| crystal | symmetry | method | remark | result |
|---|---|---|---|---|
| Ag3InGa2Se6 | I-4 | r²SCAN+rVV10 and r²SCAN | signs depend on the cell's orientation | piezoelectric matrix element e14 (stress-charge form) -0.35 C/m2; piezoelectric matrix element e15 (stress-charge form) 0.01 C/m2; piezoelectric matrix element e31 (stress-charge form) 0.02 C/m2; piezoelectric matrix element e36 (stress-charge form) -0.09 C/m2 |
| monoclinic ordered Sr0.5Ca1.5CuO3 | Cm, no. 8 | r²SCAN and HSE06 | signs depend on the cell's orientation | piezoelectric matrix element e31 (stress-charge form) 0.03 C/m2; piezoelectric matrix element e32 (stress-charge form) -0.02 C/m2; piezoelectric matrix element e33 (stress-charge form) -0.01 C/m2; piezoelectric matrix element e35 (stress-charge form) -0.08 C/m2 |
| triclinic V6O7F5 | P1, no. 1 | r²SCAN+U and HSE06 | signs depend on the cell's orientation | piezoelectric matrix element e21 (stress-charge form) -0.06 C/m2; piezoelectric matrix element e22 (stress-charge form) -0.06 C/m2; piezoelectric matrix element e23 (stress-charge form) 0.02 C/m2; piezoelectric matrix element e24 (stress-charge form) -0.06 C/m2; piezoelectric matrix element e25 (stress-charge form) 0.12 C/m2; piezoelectric matrix element e26 (stress-charge form) 0.06 C/m2 |
| orthorhombic Ag2GeTe2S | Cmc2_1, no. 36 | r²SCAN+rVV10 and r²SCAN | signs depend on the cell's orientation | piezoelectric matrix element e15 (stress-charge form) -0.14 C/m2; piezoelectric matrix element e24 (stress-charge form) 0.05 C/m2; piezoelectric matrix element e31 (stress-charge form) -0.06 C/m2; piezoelectric matrix element e32 (stress-charge form) -0.25 C/m2; piezoelectric matrix element e33 (stress-charge form) -0.38 C/m2 |